Calculated properties

Task: estimate the r2SCAN shifted to the HSE06 gap result for PbBa4F10 [I4/mmm].
Answer: lowest photon energy with direct absorption coefficient α_dir ≥ 1 μm⁻¹ 6.90 eV, calculated absorption onset energy minus bandgap 1.20 eV, lowest photon energy with direct absorption coefficient α_dir ≥ 10 μm⁻¹ 6.93 eV, coefficient of direct absorption for 589 nm light 0.00 per μm and maximum theoretical PV efficiency for a 0.5-micrometer-thick absorber (direct absorption only) 0.0 %

Q: What does r2SCAN shifted to the HSE06 gap give for Rb3KTe2O6 [P-3m1]?
A: The lowest photon energy with direct absorption coefficient α_dir ≥ 1 μm⁻¹ is 4.89 eV, the calculated absorption onset energy minus bandgap is 0.17 eV, the lowest photon energy with direct absorption coefficient α_dir ≥ 10 μm⁻¹ is 4.95 eV, the coefficient of direct absorption for 589 nm light is 0.00 per μm and the maximum theoretical PV efficiency for a 0.5-micrometer-thick absorber (direct absorption only) is 0.0 %.

Task: estimate the r2SCAN+U shifted to the HSE06 gap result for Rb3BaMn2F9 [P-3m1].
Answer: lowest photon energy with direct absorption coefficient α_dir ≥ 1 μm⁻¹ 6.49 eV, calculated absorption onset energy minus bandgap 1.77 eV, lowest photon energy with direct absorption coefficient α_dir ≥ 10 μm⁻¹ 7.71 eV, coefficient of direct absorption for 589 nm light 0.00 per μm and maximum theoretical PV efficiency for a 0.5-micrometer-thick absorber (direct absorption only) 0.0 %

Q: What does r2SCAN shifted to the HSE06 gap give for GaNb3(PO4)6 [R3]?
A: The lowest photon energy with direct absorption coefficient α_dir ≥ 1 μm⁻¹ is 4.63 eV, the calculated absorption onset energy minus bandgap is 0.04 eV, the lowest photon energy with direct absorption coefficient α_dir ≥ 10 μm⁻¹ is 4.73 eV, the coefficient of direct absorption for 589 nm light is 0.00 per μm and the maximum theoretical PV efficiency for a 0.5-micrometer-thick absorber (direct absorption only) is 0.0 %.

Q: What does r2SCAN shifted to the HSE06 gap give for NbTi8AlCa10Si10O50 [P-1]?
A: The lowest photon energy with direct absorption coefficient α_dir ≥ 1 μm⁻¹ is 4.79 eV, the calculated absorption onset energy minus bandgap is 0.20 eV, the lowest photon energy with direct absorption coefficient α_dir ≥ 10 μm⁻¹ is 4.99 eV, the coefficient of direct absorption for 589 nm light is 0.00 per μm and the maximum theoretical PV efficiency for a 0.5-micrometer-thick absorber (direct absorption only) is 0.0 %.

Task: estimate the r2SCAN shifted to the HSE06 gap result for CuK4Ge2O7 [P-1].
Answer: lowest photon energy with direct absorption coefficient α_dir ≥ 1 μm⁻¹ 3.95 eV, calculated absorption onset energy minus bandgap 0.01 eV, lowest photon energy with direct absorption coefficient α_dir ≥ 10 μm⁻¹ 5.40 eV, coefficient of direct absorption for 589 nm light 0.00 per μm and maximum theoretical PV efficiency for a 0.5-micrometer-thick absorber (direct absorption only) 0.0 %

Task: estimate the r2SCAN+rVV10 shifted to the HSE06 gap result for PbK2Cl8 [C2/m].
Answer: lowest photon energy with direct absorption coefficient α_dir ≥ 1 μm⁻¹ 2.88 eV, calculated absorption onset energy minus bandgap 0.10 eV, lowest photon energy with direct absorption coefficient α_dir ≥ 10 μm⁻¹ 3.03 eV, coefficient of direct absorption for 589 nm light 0.00 per μm and maximum theoretical PV efficiency for a 0.5-micrometer-thick absorber (direct absorption only) 5.6 %

Q: What does r2SCAN+rVV10 shifted to the HSE06 gap give for Ti3Pb2O8 [C2/m]?
A: The lowest photon energy with direct absorption coefficient α_dir ≥ 1 μm⁻¹ is 3.58 eV, the calculated absorption onset energy minus bandgap is 0.77 eV, the lowest photon energy with direct absorption coefficient α_dir ≥ 10 μm⁻¹ is 3.90 eV, the coefficient of direct absorption for 589 nm light is 0.00 per μm and the maximum theoretical PV efficiency for a 0.5-micrometer-thick absorber (direct absorption only) is 1.4 %.

Q: What does r2SCAN shifted to the HSE06 gap give for Rb2ZrAs2O8 [P-3]?
A: The lowest photon energy with direct absorption coefficient α_dir ≥ 1 μm⁻¹ is 6.25 eV, the calculated absorption onset energy minus bandgap is 0.13 eV, the lowest photon energy with direct absorption coefficient α_dir ≥ 10 μm⁻¹ is 6.68 eV, the coefficient of direct absorption for 589 nm light is 0.00 per μm and the maximum theoretical PV efficiency for a 0.5-micrometer-thick absorber (direct absorption only) is 0.0 %.

Q: What does r2SCAN shifted to the HSE06 gap give for CeNa2Rb2O4 [C2/m]?
A: The lowest photon energy with direct absorption coefficient α_dir ≥ 1 μm⁻¹ is 3.92 eV, the calculated absorption onset energy minus bandgap is 0.23 eV, the lowest photon energy with direct absorption coefficient α_dir ≥ 10 μm⁻¹ is 4.10 eV, the coefficient of direct absorption for 589 nm light is 0.00 per μm and the maximum theoretical PV efficiency for a 0.5-micrometer-thick absorber (direct absorption only) is 0.1 %.

Task: estimate the r2SCAN shifted to the HSE06 gap + SOC result for Na2KCsI4 [P2/m].
Answer: lowest photon energy with direct absorption coefficient α_dir ≥ 1 μm⁻¹ 4.40 eV, calculated absorption onset energy minus bandgap 0.05 eV, lowest photon energy with direct absorption coefficient α_dir ≥ 10 μm⁻¹ 5.44 eV, coefficient of direct absorption for 589 nm light 0.00 per μm and maximum theoretical PV efficiency for a 0.5-micrometer-thick absorber (direct absorption only) 0.0 %

Task: estimate the r2SCAN shifted to the HSE06 gap + SOC result for PbAg2Cl4 [C2/m].
Answer: lowest photon energy with direct absorption coefficient α_dir ≥ 1 μm⁻¹ 3.81 eV, calculated absorption onset energy minus bandgap 0.16 eV, lowest photon energy with direct absorption coefficient α_dir ≥ 10 μm⁻¹ 4.09 eV, coefficient of direct absorption for 589 nm light 0.00 per μm and maximum theoretical PV efficiency for a 0.5-micrometer-thick absorber (direct absorption only) 0.2 %

Task: estimate the r2SCAN shifted to the HSE06 gap result for Cs2AgAl3F12 [R-3m].
Answer: lowest photon energy with direct absorption coefficient α_dir ≥ 1 μm⁻¹ 8.30 eV, calculated absorption onset energy minus bandgap 2.51 eV, lowest photon energy with direct absorption coefficient α_dir ≥ 10 μm⁻¹ 9.07 eV, coefficient of direct absorption for 589 nm light 0.00 per μm and maximum theoretical PV efficiency for a 0.5-micrometer-thick absorber (direct absorption only) 0.0 %

Q: What does r2SCAN+rVV10 shifted to the HSE06 gap give for C10H13BrO4S [P-1]?
A: The lowest photon energy with direct absorption coefficient α_dir ≥ 1 μm⁻¹ is 4.79 eV, the calculated absorption onset energy minus bandgap is 0.09 eV, the lowest photon energy with direct absorption coefficient α_dir ≥ 10 μm⁻¹ is 4.83 eV, the coefficient of direct absorption for 589 nm light is 0.00 per μm and the maximum theoretical PV efficiency for a 0.5-micrometer-thick absorber (direct absorption only) is 0.0 %.

Task: estimate the r2SCAN shifted to the HSE06 gap result for CuCaRbF6 [Imma].
Answer: lowest photon energy with direct absorption coefficient α_dir ≥ 1 μm⁻¹ 3.60 eV, calculated absorption onset energy minus bandgap 0.01 eV, lowest photon energy with direct absorption coefficient α_dir ≥ 10 μm⁻¹ 4.21 eV, coefficient of direct absorption for 589 nm light 0.00 per μm and maximum theoretical PV efficiency for a 0.5-micrometer-thick absorber (direct absorption only) 0.8 %

Task: estimate the r2SCAN shifted to the HSE06 gap result for CuEr3GeS7 [P6_3] (remark: 4f levels left out).
Answer: lowest photon energy with direct absorption coefficient α_dir ≥ 1 μm⁻¹ 3.05 eV, calculated absorption onset energy minus bandgap 0.29 eV, lowest photon energy with direct absorption coefficient α_dir ≥ 10 μm⁻¹ 3.57 eV, coefficient of direct absorption for 589 nm light 0.00 per μm and maximum theoretical PV efficiency for a 0.5-micrometer-thick absorber (direct absorption only) 3.9 %